We ran G0W0 from HSE06 with spin-orbit coupling on Cd<sub>3</sub>SeS<sub>2</sub> (#139) and found that its signed inversion gap at the G0W0 level (negative when bands are inverted) is 2.19 eV and its energy margin of the topological classification (G0W0) is 2.19 eV. We ran G0W0 from HSE06 with spin-orbit coupling on the mercury cadmium telluride Hg<sub>3</sub>CdTe<sub>4</sub> (#215) and found that its signed inversion gap at the G0W0 level (negative when bands are inverted) is 0.16 eV and its energy margin of the topological classification (G0W0) is 0.16 eV. When B6C (R-3m) is calculated with G0W0 from HSE06 with spin-orbit coupling, the signed inversion gap at the G0W0 level (negative when bands are inverted) is 0.36 eV and the energy margin of the topological classification (G0W0) is 0.36 eV. We ran G0W0 from HSE06 with spin-orbit coupling on LiCa2AlC2 (Ibam) and found that its signed inversion gap at the G0W0 level (negative when bands are inverted) is 1.81 eV and its energy margin of the topological classification (G0W0) is 1.81 eV.